DFT results

According to r²SCAN, Au12Rb2Sn7 (space group P-6, no. 174) has a volume of 22.9 Å³/atom.